Computed values

Q: What does r2SCAN+rVV10 give for a sheet of Hf2ZrSe4Te2 (space group C2/m) (2 layers) (remark: doubtful)?
A: The average DOS within approximately ±0.2 eV of the Fermi level is 0.089 states/eV per atom.

Q: What does RPBE give for the (010) surface of monoclinic PdTeSe (space group C2/m) (7.9 Å thick)?
A: The average DOS within approximately ±0.2 eV of the Fermi level is 0.534 states/eV per atom.

Q: What does rev-vdW-DF2 give for the (010) surface of orthorhombic YIn2N3 (space group Immm) (7.2 Å thick)?
A: The EA is 4.2 eV.

Task: estimate the r2SCAN result for Ga replacing Sc (site 1 of 3) in monoclinic Sc3InAlN5 (space group Cm) (substitution level 1/9).
Answer: lattice constant a 9.881 angstrom, unit-cell parameter b 4.473 angstrom, cell parameter along the c axis 7.009 angstrom, doped-site bond distance d_avg, averaged over the 6 nearest neighbours 2.211 angstrom and change in average atomic volume -1.014 %

Task: estimate the PBE result for the (010) surface of HfMoSi (space group Pnma) (5.2 Å film).
Answer: average DOS within approximately ±0.2 eV of the Fermi level 0.911 states/eV per atom

Experiment gives AlAs (phase not stated) a band gap of 2.2 eV (at 0 or 4 K).
Q: What does PBE0@PBE give for wurtzite AlAs?
A: The calculated bandgap is 3.1 eV.

Task: estimate the PET-OMat-S (machine-learned potential) result for Zn substituting for Co in HfCo2 (space group Fd-3m) (1 in 16).
Answer: ΔE_sub 0.2 eV

Q: What does HSEsol give for a neutral Te-on-In antisite (5-fold site) in a sheet of In2Al2Se3Te3 (20-atom cell)?
A: The calculated widest gap in the density of states around E_F is 0.231 eV and the calculated E_LUMO − E_HOMO is 0.000 eV.

Task: estimate the PET-MAD-S 1.6 (machine-learned potential) result for cubic CsKSnCl6 (space group F-43m) (remark: doubtful: the cell and its end members may not have kept one structure).
Answer: ΔE_mix vs. Fm-3m Cs2SnCl6 and Fm-3m K2SnCl6 6.142 meV atom⁻¹

Task: estimate the rev-vdW-DF2 result for a neutral Te-on-Ge antisite (site 1 of 2) in trigonal ScGe2SbTe5 (space group P3m1) (36-atom supercell) (remark: doubtful: the moment doesn't fit the electron count, so bands are partly filled on this k-mesh).
Answer: net spin magnetisation per cell 1.334 μ_B and largest on-site spin moment 0.270 μ_B

Task: estimate the GFN1-xTB (tight binding) result for tetragonal Nb5Se4 (space group I4/m).
Answer: average DOS within approximately ±0.4 eV of the Fermi level 1.434 states/eV per atom

Q: What does r2SCAN+D3(BJ) give for trigonal Hf3SSe2Te3 (space group P3m1)?
A: The average DOS within approximately ±0.4 eV of the Fermi level is 0.165 states/eV per atom.

Q: What does PET-OMAD-S (machine-learned potential) give for orthorhombic Ta2WCN2 (space group Amm2) (remark: without LO-TO splitting)?
A: The highest-frequency Γ mode without LO–TO splitting is 748 cm⁻¹.

Task: estimate the r2SCAN result for P replacing Cl in hexagonal ZrCl3 (space group P6_3/mcm) (substitution level 1/18) (remark: doubtful: it includes the strain energy of another functional's geometry).
Answer: ΔE_sub 2.4 eV

Task: estimate the PBE+D3(BJ) result for hexagonal TaMoS4 (space group P-6m2).
Answer: average DOS within approximately ±0.4 eV of the Fermi level 0.327 states/eV per atom, arithmetic mean of the Voigt and Reuss shear moduli 36.39 GPa, isotropic Young's modulus in the Voigt–Reuss–Hill (VRH) scheme 90.89 GPa, elastic stiffness coefficient c11 211.9 GPa, elastic stiffness coefficient c12 62.08 GPa and elastic stiffness coefficient c13 8.52 GPa

Q: What does PBE give for the (11-20) surface of rhombohedral ordered Ga0.6Al0.4As (space group R3m) (4.1 Å thick)?
A: The valence band maximum below the vacuum level is 5.4 eV.